Simulation summary

amorphous-phase La2Si2O7, reaction La-O + H2 → La-H + H-O of one molecule with one La-O bond, single representative site, r(La–O) = 2.53 Å, 8 O on the attacked La, 4 La on the leaving O, angles to the bond 93°/103°/111°; r²SCAN+rVV10 (remark: barely checked against measurements; a learned potential made the glass; other bonds change too; probably about 0.2 eV too low, to judge by coupled cluster on molecules; the search is unsure in glasses with a metal; counted from a lower form of the glass); energy of the transition state with respect to the separated reactants (free molecule and glass) 2.06 eV
Si40C44H60 model of a-SiC:H at 42 at% H, reaction Si-CH3 + CH3OH → Si-OCH3 + CH4 of one molecule with one Si-CH3 bond, at a representative 1.88 Å Si–C bond, with the attacked Si coordinated by 4 C, and the leaving C by 3 H and 1 Si at 106°, 108° and 120° to that bond; r²SCAN+rVV10 (remark: barely checked against measurements; the glass is a bond-switching model; probably about 0.2 eV too low, to judge by coupled cluster on molecules); energy of the transition state with respect to the separated reactants (free molecule and glass) 2.28 eV; activation energy relative to the molecule's lowest-energy state next to the bond 1.94 eV
amorphous SiO2 surface with 4.1 fluorine atoms per square nanometer, etch step (*O)SiF3 + HF(g) + NH3(g) → *OH + NH3(g) + SiF4(g) (HF breaking the last Si-O back bond, with NH3 as the proton's relay; once the site has reacted with 2 HF), Si center with bond distances of 1.56, 1.57 and 1.57 Å to F and 1.60 Å to O before reaction, 1.60 Å bond cleaved, 1.45 nm² simulation cell; HSE06-D3(BJ)//r²SCAN+rVV10 with a ωB97M-V cluster correction (remark: r2SCAN+rVV10 missed its lab check on barriers; a barrierless path may exist; a higher saddle may lie on the way; one patch of a glass that a learned potential made; one site of one small amorphous model; the saddle covers only a later part of the step; the surface is metastable, as it has a lower form); relative TS energy (separated reactants = 0) -0.61 eV
amorphous Na2Si2O5, reaction Na-O + H2 → Na-H + H-O of one molecule with one Na-O bond, at one 2.23 Å bond picked as typical, with the attacked Na bonded to 5 O, and the leaving O to 1 Si and 3 Na at angles of 97°, 97° and 134° to the bond; r²SCAN on r²SCAN+rVV10 geometries (remark: barely checked against measurements; a learned potential made the glass; other bonds change too; probably about 0.2 eV too low, to judge by coupled cluster on molecules; the search is unsure in glasses with a metal; the attacked bond doesn't fully break); energy of the transition state with respect to the separated reactants (free molecule and glass) 1.92 eV; activation energy relative to the molecule's lowest-energy state next to the bond 1.99 eV